{"compound": "amorphous HfO2 with 6.7 OH per nm²", "system": "reaction Hf(NEtMe)4 → HfC12H32N4(H)* (in which the surface's O-H bond parts, with what it took from the surface in brackets; Hf(NEtMe)4 = tetrakis(ethylmethylamido)hafnium) at a full inhibitor layer of butanethiol (bound by BuSH + OH* → C4H9S* + H2O; 3.3 per nm²), less one molecule per cell,, 1.19 nm² cell", "method": "optB88-vdW//r2SCAN+rVV10", "remark": "not checked against measurements; from a constrained structure, not a true saddle; one patch of a glass that a learned potential made", "transition-state energy relative to the separated reactants [eV]": -1.26, "energy barrier with respect to the adsorbed state [eV]": 0.24, "ΔE‡ shift of the TS level by the inhibitor (inhibited − uninhibited, best site on each) [eV]": 0.47}
{"compound": "bare copper(111)", "system": "butylamine adsorbed, 0.88 nm² slab cell, gas phase at 10 Pa", "method": "transition-state theory on optB88-vdW//r2SCAN+rVV10", "remark": "not checked against measurements", "log10 of the equilibrium fractional coverage by the intact molecule at 250 °C, ignoring reactions": -3.4}
{"compound": "gas-phase reaction NbF4Cl → NbF4 + Cl", "method": "a collision-limit estimate on ωB97M-V//PBE0-D3(BJ)", "remark": "not checked against measurements", "log10 of the upper-bound first-order rate constant (s⁻¹) in the high-pressure limit at 200 °C": -21.1, "log10 of the upper-bound first-order rate constant (s⁻¹) in the high-pressure limit at 300 °C": -14.5, "log10 of the upper-bound first-order rate constant (s⁻¹) in the high-pressure limit at 400 °C": -9.8}
{"compound": "low-density non-crystalline InGaZnO₄ (mass density 5.24 g/cm³)", "system": "Ga atom (bonded to 4 O; 2.47 Å from the defect) at interstitial H (charge -1; as a hydroxyl; nearest metals Ga at 2.5 Å, In at 2.6 Å, Zn at 2.8 Å, In at 3.0 Å and In at 3.1 Å)", "method": "r2SCAN meta-GGA", "remark": "not checked against measurements; a learned potential made the glass; metals trap two of the electrons, and in HSE06 such forms are almost never as stable as charge +1; without the cell's charged background, about 0.2 eV higher per unit of positive charge; with the core hole its sign may differ", "initial-state Ga 1s core-level shift (CLS) from the mean Ga binding energy in the defect-free film [eV]": -0.46, "initial-state contribution to the Ga 1s binding energy shift, referenced to the same atom with no defect present [eV]": 0.28}
{"compound": "clean (110) surface of molybdenum", "system": "C atom (bonded to 3 H and In; one of 2 alike) of intact adsorbed InMe3, adsorbate coverage of 0.89 per nm²", "method": "RPBE ΔSCF on r2SCAN+rVV10 geometries", "remark": "not checked against measurements; partly dissociated, with a bond stretched by over 18%; at best metastable, as a reacted form is lower", "E_B(C 1s) + Φ(adsorbate-free surface) − E_B(C 1s, C bonded to 3 H and In in gas-phase InMe3) [eV]": -1.86}
{"compound": "gaseous SiClBr⁺", "system": "doublet, cation of: bromochlorosilylene", "method": "ωB97X-D3(BJ)", "R_Si–Cl [angstrom]": 1.962, "R_Si–Br [angstrom]": 2.116, "Br–Si–Cl angle [°]": 122}
{"compound": "reaction between surface-bound TaNI₂ and one hydrogen adatom to give TaNI and HI, both adsorbed, on the N-terminated (10-11) face of epsilon-phase TaN", "method": "harmonic transition-state theory on r2SCAN+rVV10//rev-vdW-DF2", "remark": "the same calculation in rev-vdW-DF2 missed its lab check on barriers; only an estimate, as no saddle converged", "log10 of the forward rate coefficient in s⁻¹ per surface site at 200 °C, for unit coverages of the reactants": -15.6, "log10 of the forward rate coefficient in s⁻¹ per surface site at 300 °C, for unit coverages of the reactants": -10.7, "log10 of the forward rate coefficient in s⁻¹ per surface site at 400 °C, for unit coverages of the reactants": -7.2, "log10 of the backward rate constant in site⁻¹ s⁻¹ at 300 °C and unit coverages": 11.5}
{"compound": "buckled-dimer p(2×2) phase of the clean Si₀.₅Ge₀.₅ (100) face", "system": "reaction GeCl4 → GeCl3* + Cl*, 1.22 nm² periodic slab model", "method": "rev-vdW-DF2//r2SCAN+rVV10", "remark": "not checked against measurements; one random arrangement of the alloy", "reaction energy to the adsorbed products relative to the separated reactants (annealed surface) [eV]": -2.88}
{"compound": "gas-phase reaction HfCp2Cl2 + Si(OH)(CH3)(OSiH3)2 → Hf(OSi(CH3)(OSiH3)2)Cp2Cl + HCl", "system": "second reactant: a molecular model of a silanol beside a methyl; surface modeled: a low-k organosilicate", "method": "ωB97M-V//ωB97X-D3(BJ)", "Eckart tunneling correction factor for the highest transition state at 100 °C": 1, "Eckart tunneling correction factor for the highest transition state at 200 °C": 1, "Eckart tunneling correction factor for the highest transition state at 300 °C": 1, "Eckart tunneling correction factor for the highest transition state at 400 °C": 1}
{"compound": "Hf(NMe2)4 adsorbed on bare TiN(100)", "system": "adsorbed as the whole molecule, 0.86 per square nanometre", "method": "r2SCAN+rVV10", "sum of the net atomic Bader charges over the adsorbate [e]": -0.22, "work function shift upon adsorption [eV]": -0.39}
{"compound": "Si–O bond rupture in Si(OH)₃-OH on reaction with NH₃ in aqueous medium", "system": "1 M etchant, 3 more waters treated explicitly, associative channel, distinct from the lowest-lying path found", "method": "r2SCAN-D4/SMD//B3LYP-D4", "remark": "this method missed its lab check", "Gibbs free energy barrier at 25 °C (largest rise from the reactants or any preceding minimum) [kJ/mol]": 99.4}
{"compound": "gaseous Al(vinyl)Cl2", "method": "PBE0-D3(BJ)", "Al-C bond length (central atom to ligand) [angstrom]": 1.916, "Al-Cl bond length (central atom to ligand) [angstrom]": 2.085, "intrinsic atomic orbital (IAO) charge of the central Al atom [e]": 1.05, "Bader partial charge on the Al centre [e]": 2.35}
{"compound": "SiMe(OMe)3 adsorbed on α-cristobalite SiO2(101) with 4.9 single silanols per nm²", "system": "adsorbed as the whole molecule, 0.61 per square nanometre", "method": "HSE06-D3//r2SCAN+rVV10", "remark": "the same calculation in r2SCAN+rVV10 missed its lab check", "E_slab+ads − E_slab − E_ads,free [eV]": -1.12}
{"compound": "the gas-phase protolysis NbBr5 + HI → NbBr4I + HBr", "method": "r2SCAN-D4//ωB97X-D3(BJ)", "remark": "the same calculation in ωB97M-V missed its lab check on transition metals' reaction enthalpies", "ΔH_rxn at 298 K [kJ/mol]": 9.1}
{"compound": "4H-SiC", "system": "beryllium substituting for carbon (BeC), quasi-cubic C site, spin moment 1 μB in charge state +3 and 0 μB in charge state +2", "method": "r2SCAN meta-GGA", "remark": "it has rearranged away from the named sites; a lower electronic state was found; from an extrapolated curve; such barriers missed their lab check, and real ones can be far lower", "classical thermal barrier for electron capture from the 1D configuration-coordinate model, starting charge state +3 [eV]": 0.86}
{"compound": "Ga-Zn-O in the amorphous phase (Ga:Zn at. ratio 5:1)", "system": "Ga atom (bonded to 4 O; 3.01 Å from the defect) at an O vacancy holding one H (charge -1; as H on metal; the missing O was bonded to 2 Ga and 2 Zn; nearest metals Ga at 1.4 Å, Ga at 1.7 Å, Ga at 2.1 Å, Ga at 3.0 Å and Ga at 3.6 Å)", "method": "r2SCAN meta-GGA", "remark": "such values missed their lab check; a learned potential made the glass; metals trap two of the electrons, and in HSE06 such forms are almost never as stable as charge +1", "⁷¹Ga quadrupole coupling C_Q (eQV_zz/h) [MHz]": -11.7, "asymmetry parameter of the nuclear quadrupole interaction": 0.62}
{"compound": "non-crystalline In–Ga–Zn oxide with [In]:[Ga]:[Zn] = 4:2:3", "system": "O atom (bonded to 1 In, 1 Ga and 1 Zn; 3.92 Å from the defect) at an O vacancy (charge 0; the missing O was bonded to 2 In, 1 Ga and 1 Zn; nearest metals In at 1.7 Å, Zn at 1.9 Å, In at 2.5 Å, Ga at 2.6 Å and Zn at 3.5 Å)", "method": "HSE06 on r2SCAN geometries", "remark": "such values missed their lab check; a learned potential made the glass; it may ionize in a larger cell", "¹⁷O NMR quadrupolar coupling parameter C_Q [MHz]": 4.78}
{"compound": "surface decomposition of SiH₄* to SiH₃* + H* on the Si termination of NiSi₂(111)", "method": "harmonic transition-state theory on optB88-vdW//rev-vdW-DF2", "remark": "the same calculation in rev-vdW-DF2 missed its lab check on barriers", "log10(k_f/s⁻¹) at 200 °C": 2.9, "log10(k_f/s⁻¹) at 300 °C": 4.5, "log10(k_f/s⁻¹) at 400 °C": 5.5, "log10 of the backward rate constant in site⁻¹ s⁻¹ at 300 °C and unit coverages": -0.6, "log10 of the reactive sticking probability at 300 °C": -7.2}
{"compound": "HfZrO₄", "space_group": "No. 7", "system": "Hᵢ diffusion, an ordered alloy, path: the lowest for long-range travel along one line, charge -1", "method": "r2SCAN meta-GGA", "remark": "a rival form or path lies close; not checked against measurements", "E_m(ΔV/V_0 = -1.5%, hydrostatic strain) [eV]": 0.723, "E_m(ΔV/V_0 = +1.5%, hydrostatic strain) [eV]": 0.800, "migration energy at -2% biaxial strain in the (001) plane [eV]": 0.544, "migration energy at +2% biaxial strain in the (001) plane [eV]": 0.990, "hopping barrier at ε = -1% under uniaxial stress σ ∥ [100] [eV]": 0.778, "hopping barrier at ε = +1% under uniaxial stress σ ∥ [100] [eV]": 0.753}
{"compound": "aqueous cleavage of the Si-O bond of Si(CH2Cl)(OH)2-OSiH3 (a cluster model of a low-k film or a silane's monolayer) by water (helped by H3PO4)", "system": "3 additional explicit water molecules, 1 M etchant, associative mechanism", "method": "r2SCAN-D4/SMD//B3LYP-D4", "remark": "this method missed its lab check; the change with temperature is unreliable", "log10 of the Eyring rate constant per bond (s⁻¹) at 80 °C and 1 M etchant": -0.3, "log10 of the Eyring rate constant per bond (s⁻¹) at 160 °C and 1 M etchant": -0.1}
{"compound": "SiCl2 adsorbed on Si(100)-(2×1), with one OH and one H on each dimer, and every OH on the same side of the row", "system": "coverage 0.85 per nm², reacted: SiOHCl2 (with OH from the surface, on Si)", "method": "r2SCAN+rVV10", "remark": "not checked against measurements; other products may be lower", "reactive chemisorption energy, gas-phase reference (negative = exothermic) [eV]": -2.68}
{"compound": "the reaction CH3CH(CH3)OH* → CH3C(CH3)OH* + H* on Ru(0001) precovered with 1.9 (EtCp) per nm²", "system": "1.59 nm² cell", "method": "rev-vdW-DF2", "remark": "this method missed its lab check on clean surfaces' barriers; any barrier to entering the layer is left out", "E_TS − E(gas-phase reactant) [eV]": 0.26}
{"compound": "MFM capacitor of tetragonal (P4mm) BaTiO₃ (001) with its Ir-terminated IrAl(001) top and bottom electrodes shorted", "system": "16 cation planes thick, ending in TiO2 below and BaO above, CsCl-type IrAl strained to fit the film, abrupt single-domain model, polarized away from the top interface", "method": "RPBE on r2SCAN+rVV10 geometries", "remark": "the same calculation in HSE06 missed its lab check; the electrode is strained by up to 6.2%; carriers spilled into the film in r2SCAN+rVV10, so barriers and fields reflect a pinned band edge, not the interface", "Φ_n (P pointing away from the interface) [eV]": -0.22, "φ_Bn at the interface where P points from the film into the electrode [eV]": -0.12, "p-type SBH (polarization away from the interface) [eV]": 2.13, "Φ_p (P pointing toward the interface) [eV]": 2.03}
{"compound": "gaseous SiEt2", "method": "ωB97M-V//PBE0-D3(BJ)", "ground-state spin multiplicity, M = 2S + 1": 1}